Y3Ni7B2 (P63/mmc), r2SCAN structure | HSE06 + Boltzmann transport with a constant mean free path (remark: the same calculation in r2SCAN missed its lab check) | apparent carrier concentration from the magnitude of the mean Hall coefficient at 295 K 1.11 ×10²² cm⁻³ | Hall mobility at 295 K normalized to a 1 nm mean free path 2.74 cm²/Vs
Si2N2O (Cmc21), C on N's site next to a vacancy of N, charge -1, spin 1/2, about C1 symmetry, nucleus: Si with 1 O at 1.62 Å and 3 N at 1.70 to 1.72 Å, 2.95 Å from the atom with the most spin | r2SCAN on HSE06 geometries (remark: the isotropic part lacks core polarization) | isotropic hyperfine interaction with the ²⁹Si nucleus -34.5 MHz | axial spin-dipolar term b of the ²⁹Si A-tensor (A∥ = a_iso + 2b) -2.36 MHz
clean ruthenium (0001) surface, reaction MoCl5 → MoCl4* + Cl* at a full inhibitor layer of 3-hexyne (bound by hexyne → C6H9* + ½ H2; 3.2 per nm²), 1.57 nm² cell, gas at 10 Pa | transition-state theory on r2SCAN+rVV10 (remark: not checked against measurements; an unconfirmed saddle; each molecule is taken to wait as the bound ion; the adsorbed precursor is ionized, so this holds only at about one per cell; with estimated vibrations) | Arrhenius activation energy of the reaction from the adsorbed state at 400 °C 0.51 eV | log10(ν / s⁻¹) of the reaction out of the adsorbed state at 400 °C 11.4 | decadic logarithm of the rate coefficient in s⁻¹ for reaction out of the adsorbed state at 400 °C 7.6 | log10 of the forward rate per site in s⁻¹ at 400 °C, ignoring the reverse reaction 4.1
reaction Ru(cyclo[CH2CHCHCHCHCH])* → Ru* + cyclo[CH2CHCHCHCHCH]* on Ru/Si-terminated CsCl-type RuSi(110) | rev-vdW-DF2 (remark: a much lower path may exist; DFT didn't follow the whole path) | r(Ru···C) of the scissile bond in the transition structure 2.33 Å | rigid-slab imaginary frequency at the first-order saddle point, given as a positive number 36 1/cm | net atomic Bader charges summed over the adsorbate in the transition state -1.09 e | zero-point energy correction to the forward activation energy -0.07 eV
the gas-phase dissociative electron attachment e⁻ + ZnCl(dmae) → Zn(dmae) + Cl⁻, dmae: 2-dimethylaminoethoxo | PBE0-D3(BJ)//ωB97X-D3(BJ) (remark: not checked against measurements) | thermodynamic energy threshold E_thr at 0 K 1.13 eV
the gas-phase dissociation GeH(NH2)2 → Ge(NH2)2 + H | PBE0-D3(BJ)//ωB97X-D3(BJ) (remark: not checked against measurements) | bond dissociation energy (BDE) at 0 K 1.21 eV
TiAs2-type hafnium diantimonide, r2SCAN structure, axes c < a < b | DFT-HSE06 | ballistic conductance per unit area across the (001) plane 0.0837 ×10¹⁵ S/m² | ballistic conductance per unit area across the (100) plane 0.0629 ×10¹⁵ S/m² | ballistic conductance per unit area across the (010) plane 0.0925 ×10¹⁵ S/m² | ballistic conductance per unit area across the (110) plane 0.0732 ×10¹⁵ S/m² | ballistic conductance per unit area across the (101) plane 0.0822 ×10¹⁵ S/m² | ballistic conductance per unit area across the (011) plane 0.0859 ×10¹⁵ S/m²
2H-WSe2 (P63/mmc), S on Se's site | r2SCAN+rVV10 | net atomic charge of S from Bader analysis, defect charge state 0 -0.80 e
InGaZnO4 (indium gallium zinc oxide) (#10), Al-vacancy pair (Al_Ga–V_O), with its cations ordered, on the O site with 2 Ga + 2 Zn neighbours at a mean 1.99 Å, net spin 1 μB at charge +1 and 0 μB at charge 0, in a metastable form at charge +1 | DD-r2SCAN + one-dimensional multiphonon theory with HSE06 coupling (remark: one charge is never the lowest (negative U); the pair isn't bound at some charges; other routes probably dominate; such values missed their lab check badly, and real capture can be far faster) | direct non-radiative multiphonon capture cross-section for holes at 300 K, defect initially in charge state 0 3.9e-22 cm²
clean Si(001)-2×1, strained by −3.0% in its plane, neutral C atom on Si's site, 2.22 nm² cell | r2SCAN+rVV10 (remark: its k-points omit Γ, so the gap may be too wide) | highest occupied level of the slab (with C in the fourth atomic layer (under a dimer row), relative to vacuum) -5.26 eV | lowest unoccupied level of the slab (with C in the fourth atomic layer (under a dimer row), relative to vacuum) -4.61 eV | highest occupied level of the slab (with C in the sixth atomic layer, relative to vacuum) -5.28 eV | lowest unoccupied level of the slab (with C in the sixth atomic layer, relative to vacuum) -4.59 eV
aq. reaction producing CH3COOH + Si(OH)(NH2)(SiH3)(OSiH3) from CH3C(O)OOH + Si(OH)(NH2)(SiH3)2, undissociated molecules at 1 mol/L in pure water, no explicit solvent | PBE0-D3(BJ)/SMD//B3LYP-D4 (remark: checked against only a few measurements) | ΔG at 25 °C -514.1 kJ mol⁻¹
H-modified Mo(110) (3.6 H nm⁻² added to the bare surface), recoil ejection of Mo from the surface, kick along the outward normal to the Mo atom, which has 10 Mo-Mo and 1 Mo-H bonds to the surface and lies 1.07 Å below the highest atom, 0.84 nm² cell at 0 K | r2SCAN molecular dynamics (remark: not checked against measurements) | estimated residual outward kinetic energy of Mo after escape, for a recoil energy of 8.206 eV 0.34 eV | estimated residual outward kinetic energy of Mo after escape, for a recoil energy of 10.79 eV 2.99 eV
one HF molecule on free-standing monolayer h-BN with a ten-atom hole (two fused rings) whose 8 rim atoms each carry one H, the relaxed defect's two sides differ, and one is called the upper, at the transition state for passing through | HSE06-D3(BJ) on r2SCAN+rVV10 geometries | theoretical E_gap(Γ) for a sheet supercell of 94 atoms 5.41 eV
In-Ga-Zn oxide (amorphous, 1:2:1 metal atomic ratio), O atom (of a hydroxyl; neighbours Ga at 1.85 Å (which has 4 O), In at 2.11 Å (6 O); H at 1.003 Å; 1.0 Å from the defect) at interstitial H (charge +1; as a hydroxyl; nearest metals Ga at 2.5 Å, Ga at 2.5 Å, In at 2.6 Å, Ga at 2.9 Å and Ga at 3.3 Å) | DFT-r2SCAN (remark: not checked against measurements; a learned potential made the glass; without the cell's charged background, about 0.2 eV higher per unit of positive charge; with the core hole its sign may differ) | initial-state O 1s core-level binding energy shift relative to the O average in the defect-free film 0.34 eV | change in the atom's initial-state O 1s binding energy on introducing the defect 0.77 eV
otherwise clean Ge(001)-2×1, strained by +1.5% in its plane, reaction H* + H* → H2(g) (recombinative desorption) at neighbouring atoms of two dimers in one row (Ge-H and Ge-H), 2.64 nm² cell | r2SCAN+rVV10 | zero-point energy correction to the activation energy -0.12 eV | ZPE correction to the reaction energy, with separated products as the final state -0.13 eV
gas-phase reaction Si(NMe2)3(OSiMe3) → Si(NMe2)3 + OSiMe3 | CCSD(T)//PBE0-D3(BJ) (remark: not checked against measurements) | ΔH_diss(298 K) of the bond 595.0 kJ mol⁻¹
initially bare GaN(10-10) surface at HF coverage of 2.0 nm⁻², 0.99 nm² cell | r2SCAN+rVV10 (remark: from a provisional projection) | ⟨ICOHP⟩ of intact Ga–N back bonds, before modification, surface Ga sites taking up 1 added F -6.69 eV | final-state average ICOHP of the unbroken back bonds to N of surface Ga atoms having 1 added F neighbors -5.62 eV
Mo6 cluster adsorbed on monolayer WS2, lowest heaped or upright form | r2SCAN+rVV10 | d_min(Mo-Mo) in the cluster 2.36 Å | minimum distance to surface S atoms 2.31 Å | sum of the Bader charges of the cluster atoms 1.53 e | μ_spin(cluster), Hirshfeld 0.0 μ_B | binding energy of the cluster to the surface, relative to the free cluster in the same frozen geometry (positive if bound) 5.67 eV
gaseous NO, name: nitric oxide | CCSD(T)//ωB97X-D3(BJ) | adiabatic electron affinity 0.01 eV
In-Ga-Zn oxide (amorphous, 1:3:6 metal atomic ratio), O atom (bonded to 2 Ga and 1 Zn at 1.81 to 2.03 Å), defect-free, quenched sample 4 | HSE06 on r2SCAN geometries (remark: such values missed their lab check; a learned potential made the glass) | C_Q (e²qQ/h) of ¹⁷O 5.91 MHz
Al(CH3CH(CH2)CH3)* → Al* + CH3CH(CH2)CH3* on Al-terminated Al3Ta(110) | RPBE//rev-vdW-DF2 | forward activation barrier from the adsorbed reactant 0.59 eV
nitrogen incorporated in place of oxygen in an amorphous oxide of In, Ga and Zn in the atomic ratio 5:1:6, at an O site originally bonded to Zn at 1.97 Å, In at 2.05 Å, In at 2.12 Å, Zn at 2.33 Å | HISS (remark: a learned potential made the glass; not checked against measurements, and a related check on crystals missed; one site in one model) | O-vacancy filling reaction energy vs. ½N2 (q_empty = 0, q_filled = -1, EF at CBM, favorable below zero) 0.39 eV | O-vacancy filling reaction energy vs. ½N2 (q_empty = +2, q_filled = -1, EF at CBM, favorable below zero) -0.01 eV
substitutional S at a site 3.7 Å below the Rh(100) surface | r2SCAN+rVV10 on rescaled rev-vdW-DF2 geometries (remark: the same calculation in rev-vdW-DF2 missed its lab check on pure metals) | substitution energy of S for Rh (S referenced to gas-phase H2S minus H2, Rh to solid Rh) 1.26 eV
gas-phase ion-pair formation e⁻ + BF3(NCMe) → BF2(NCMe)⁺ + F⁻ + e⁻, NCMe: acetonitrile | ωB97M-V//ωB97X-D3(BJ) (remark: not checked against measurements) | thermodynamic energy threshold E_thr at 0 K 8.92 eV